First-principles data

Task: estimate the r²SCAN result for SrNi₄O₈ [R3̄m, #166].
Answer: D_calc 4.52 g/cm^3, formation energy with respect to competing phases -12 meV atom⁻¹ and crystal binding energy relative to isolated atoms 4.70 eV per atom